First-principles data

r²SCAN run on GaTa4Te4Se4 (F-43m), (100) surface finished: ionisation energy = 4.87 eV
r²SCAN run on MgP4(100) (P21/c, monoclinic) finished: ionisation energy = 4.20 eV
r²SCAN run on gamma-O7Si2Y2(010) finished: ionisation energy = 6.66 eV
r²SCAN+rVV10 run on AgZnInSe3 (C2221), (310) surface finished: ionisation energy = 5.83 eV
r²SCAN run on Pb3Zn3V2TeO14 (P321), (10-10) surface finished: ionisation energy = 7.00 eV
r²SCAN+U run on CaLaCrTiO6 (Pc), (010) surface finished: ionisation energy = 5.37 eV
r²SCAN run on CdCu2S2Se2Si(010) (Pmn21, orthorhombic) finished: ionisation energy = 5.14 eV
r²SCAN+rVV10 run on AuRbS3(010) (C2/c, monoclinic) finished: ionisation energy = 4.70 eV
r²SCAN+rVV10 run on Ba2O3Sr(103) (Immm, orthorhombic) finished: ionisation energy = 3.24 eV
r²SCAN+D4 run on AcSe3Si(011) (P21/c, monoclinic) finished: ionisation energy = 5.17 eV
r²SCAN+rVV10 run on AsSbTe3(100) (C2/m, monoclinic) finished: ionisation energy = 4.84 eV
r²SCAN run on GaNb3O9 (Pmc21), (210) surface finished: ionisation energy = 7.40 eV